inward migration of atomic nitrogen at the (100) surface of rhodium, weakest-bound of 6 N adatoms per supercell (10.4 atoms/nm²), from its preferred subsurface site in the top 2.15 Å to its preferred site 2.15 to 4.3 Å below the surface, others still adsorbed by BEEF-vdW on rescaled rev-vdW-DF2 geometries (remark: not checked against measurements; a whole plane shifted sideways, so it may depend on the slab's size; metastable, as a structure with one of the layer's atoms under the surface lies lower) -> energy barrier for the entire pathway, neglecting zero-point vibrational energy 0.77 eV
(111) facet of CaF2, ligand transfer F* + BCl3 → Cl* + BFCl2, which hands Cl to a top Ca atom (originally bonded to 7 F), 1.52 nm² supercell by rev-vdW-DF2//r2SCAN+rVV10 (remark: r2SCAN+rVV10 missed its lab check on barriers; a lower path may exist; a more strongly bound state lies off this path; the saddle may be that of another motion) -> largest cumulative energy rise from any state to a later one on the reaction and desorption pathway 0.40 eV
α-quartz SiO2 (10-10) slab, vicinal silanol coverage 7.6 nm⁻², etch step (*O)3Si(OH) + HF(g) + HF(g) → (*O)2SiF(OH) + *OH + HF(g) (HF breaking the Si-O back bond, with a second HF as the proton's relay), cell area 1.31 nm² by HSE06-D3(BJ)//r2SCAN+rVV10 with a CCSD(T) cluster correction (remark: r2SCAN+rVV10 missed its lab check on barriers; a better way to the gas may need less) -> max(E_later − E_earlier) over all pairs of states on the reaction pathway, desorption included 2.63 eV
hydroxylated α-Al2O3(1-102) with surface densities of 4.1 nm⁻² terminal OH and 4.1 nm⁻² bridging OH, etch step *Al + *OH + HCl(g) + H2O(g) → *Al-Cl + H2O(g) + H2O(g) (HCl turning OH into H2O, with H2O as the proton's relay), cell area 1.22 nm² by RPBE//r2SCAN+rVV10 (remark: not checked against measurements; a better way to the gas may need less; no saddle was found; the barrier from the intact adsorbed state is unknown; the path is probably at a poor site) -> max(E_later − E_earlier) over all pairs of states on the reaction pathway, desorption included 1.02 eV
α-AlF3(01-12) at its fivefold site, ligand transfer F* + Sn(acac)2 → acac* + SnF(acac), which hands acac to a top Al atom (originally bonded to 5 F), 1.92 nm² cell by r2SCAN+rVV10 (remark: this method missed its lab check on barriers; a higher saddle may lie on the way; a lower path may exist; a more strongly bound state lies off this path; the saddle covers only a later part of the step; the saddle may be that of another motion) -> largest cumulative energy rise from any state to a later one on the reaction and desorption pathway 1.13 eV
inward diffusion of O at the Al/Ru-terminated RuAl(110) surface, the most weakly bound atom of an adsorbed layer of 5.3 O atoms/nm² (4 per cell), with the others left on the surface, from its most stable site up to 2.15 Å deep to that 2.15 to 4.3 Å deep by RPBE on rescaled rev-vdW-DF2 geometries (remark: not checked against measurements) -> energy barrier for the entire pathway, neglecting zero-point vibrational energy 1.61 eV
inward migration of atomic boron at the (10-10) surface of ruthenium, B coverage 1.4 atoms/nm², from the most stable surface site to the most stable subsurface site up to 2.15 Å deep by r2SCAN+rVV10 on rescaled rev-vdW-DF2 geometries (remark: not checked against measurements) -> energy barrier for the entire pathway, neglecting zero-point vibrational energy 1.57 eV
diffusion of B toward the bulk at the Si/Ti-terminated Ti5Si3(0001) surface, boron at 2.1 atoms per nm², moving from its lowest energy minimum at depths up to 2.15 Å to its lowest at depths of 2.15 to 4.3 Å by RPBE on rescaled rev-vdW-DF2 geometries (remark: not checked against measurements) -> energy barrier for the entire pathway, neglecting zero-point vibrational energy 3.42 eV